DFT results

As2AuBaIn in P3m1, No. 156, uniaxially strained by -1.5% along [0001] by DFT-PBEsol => strain energy per atom 1.286 meV per atom, stress along the uniaxial loading direction (positive for tension) -0.912 GPa
TiSnS4 in P-3m1, +1.6% biaxial strain in the (0001) plane, other dimensions held by DFT (LDA) (remark: without LO-TO splitting) => maximum zone-center phonon frequency (no LO-TO splitting) 363 1/cm